At the PBEsol+SOC level, CaMgSn [P6_3mc, hexagonal] (remark: doubtful: it includes the strain energy of another functional's geometry) shows a formation energy of -0.56 eV/atom.

According to RPA@r2SCAN, CaPdTe [P-6m2, hexagonal] (remark: doubtful: it includes the strain energy of another functional's geometry) has a formation energy of -1.13 eV/atom.

At the PET-OMAD-S (machine-learned potential) level, In2Ga3As2Sb3 [R3m, rhombohedral] shows a formation energy of -0.13 eV/atom.

According to r²SCAN, NbRuAl [P-6m2] has a formation energy of -0.32 eV/atom.

According to MACE-MPA-0 (machine-learned potential), cubic perovskite BaSiO3 [Pm-3m] has a formation energy of -2.58 eV/atom. In experiments on BaSiO3 (P212121), the formation enthalpy is -3.33 eV/atom.

According to r2SCAN+rVV10, CaSiN2 [I-42d] has a formation energy of -1.49 eV/atom.

At the r²SCAN level, Ti4CAs2N [P-3m1, trigonal] shows a formation energy of -1.25 eV/atom.

At the GAM level, K4InI3Br2 [C2/m, monoclinic] (remark: doubtful: it includes the strain energy of another functional's geometry) shows a formation energy of -1.43 eV/atom.

At the DFT-LDA level, K3LuBr6 [C2/m, monoclinic] (remark: doubtful: it includes the strain energy of another functional's geometry) shows a formation energy of -2.03 eV/atom.

According to HSE, BaNi2Si2N [I4/mmm, tetragonal] has a formation energy of -0.68 eV/atom.

According to LAK, HfZr4Ga [P4/mmm] (remark: doubtful: it includes the strain energy of another functional's geometry) has a formation energy of -0.12 eV/atom.

According to HSE, Ti3NbN4 [I4/mmm] has a formation energy of -1.64 eV/atom.